crystal; symmetry; case; functional; remark; result; lab value
ordered BaSrSi0.5Ge0.5; P-4m2, no. 115; -; vdW-DF-C09; -; incompressibility 28 GPa; -
Ba7FeBi2O2; I4/mmm; -; TASK; doubtful; "electronic density of states near the Fermi level (within about 0.4 eV) 0.192 states/eV per atom; spin polarisation of the electronic states near the Fermi level -49.24 %"; -
InCoFe; P3m1, no. 156; -; DFT (r2SCAN); -; total magnetic moment per atom 1.3 Bohr magnetons per atom; -
coesite (SiO2); C2/c; +2% biaxial strain in the (100) plane; G0W0+BSE; -; "optical reflectance for 589 nm light 5.306 %; refractive index n (λ = 589 nm) 1.599; refractive index n (λ = 193 nm) 1.754; extinction coefficient κ (λ = 193 nm) 0.000"; unstrained SiO2 (coesite, C2/c): refractive index 1.596 (at 589 nm, mean index)
tungsten diselenide; Pmn2_1, no. 31; 8 GPa; OFR2; doubtful: it includes the strain energy of another functional's geometry; enthalpy relative to the P-6m2 phase 18.15 meV per atom; -
PbSr3H2; Cmcm, no. 63; -; hybrid DFT (HSE06); -; electron effective mass 0.22 m_e; -
In4Cu3; C2/m, no. 12; -; DFT (PBEsol); -; volume per atom 19 A^3/atom; -
ZnEu; Pnma, no. 62; at the lattice parameters of EuAg; PET-OMat-S (machine-learned potential); -; "Hill shear modulus 10.51 GPa; Hill Young's modulus EH 27.41 GPa; ν (Hill average) 0.304; vL (polycrystal) 2.470 km s⁻¹; transverse elastic wave velocity in the polycrystal 1.310 km s⁻¹; Debye temperature derived from elastic moduli 141.1 K"; -